Simulation summary

Formula, Symmetry, Case, Functional, Remark, Threshold defect concentration (lowering the lattice thermal conductivity at 300 K by 10%) [cm⁻³], Threshold defect concentration (lowering the lattice thermal conductivity at 300 K by 50%) [cm⁻³]
4H-SiC, P63mc, "interstitial Al, 4H polytype, charge +3, no free-carrier scattering, averaged over directions", r²SCAN + T-matrix and Boltzmann transport, this method missed its lab check on dopants that give free carriers; the defect's scattering is probably a little low, 9.4e+18, 2.2e+20